Within PBEsol, CaCl2 (Fm-3m) (+3.38% shear strain between [110] and [001]) is found to have a frequency of the lowest Γ-point optical mode (negative values denote imaginary frequencies) of 147.1 1/cm and an average high-frequency dielectric constant of 3.224.
Within PBE, ScTaMo$_{2}$ (P2/m) is found to have a frequency of the lowest Γ-point optical mode (negative values denote imaginary frequencies) of 116.9 1/cm.